| formula | space group | system | method | remark | maximum zone-center phonon frequency (no LO-TO splitting) [cm-1] |
|---|---|---|---|---|---|
| Ag2SbAlTe4 | I-4 | - | GGA-PBEsol | without LO-TO splitting | 285 |
| monoclinic Ag$_{2}$H$_{6}$As$_{2}$IBr | Pm, #6 | - | GGA-PBEsol | without LO-TO splitting | 2164 |
| orthorhombic PtRb$_{2}$Se$_{2}$ | Immm, #71 | (100)-plane biaxial strain: +1.2% | GGA-PBEsol | without LO-TO splitting | 218 |
| orthorhombic VCs$_{2}$I$_{3}$F | Immm, #71 | - | HISS | without LO-TO splitting | 288 |
| monoclinic SnAg$_{4}$Pt | C2/m, #12 | - | GGA-PBEsol | without LO-TO splitting | 182 |
| V2In | I4/mmm | -1% biaxial strain in the (001) plane | r²SCAN | without LO-TO splitting | 307 |
| hexagonal Rh$_{5}$Mg | P$\bar{6}$2m, #189 | - | GGA-PBEsol | without LO-TO splitting | 324 |
| Sr3Au2Mg2P4 | P-3m1 | - | HSE | without LO-TO splitting | 344 |
| rhombohedral Sn$_{2}$ZrN$_{4}$ | R3m, #160 | - | r²SCAN | without LO-TO splitting | 782 |
| Ba2P2O7 | C2/m | - | AM05 | without LO-TO splitting | 1055 |
| rhombohedral ordered InAs$_{0.8}$Sb$_{0.2}$ | R3m, #160 | at 1 gigapascals | r²SCAN | without LO-TO splitting | 228 |
| rhombohedral Al$_{5}$GaN$_{5}$As | R3, #146 | - | GGA-PBEsol | without LO-TO splitting | 696 |
| orthorhombic ordered TlAuSe$_{1.5}$S$_{0.5}$ | Amm2, #38 | -1.2% strain applied along the [010] axis | GGA-PBEsol | without LO-TO splitting | 300 |
| trigonal Al$_{5}$BN$_{6}$ | P31m, #157 | +2% strain applied along the [0001] axis | GGA-PBEsol | without LO-TO splitting | 790 |
| cubic Mn$_{4}$Co$_{3}$Fe | Im$\bar{3}$m, #229 | - | r²SCAN | doubtful; without LO-TO splitting | 318 |
| rhombohedral GaIn$_{3}$Sc$_{3}$N$_{7}$ | R3m, #160 | (0001)-plane biaxial strain: +0.5% | r²SCAN | without LO-TO splitting | 650 |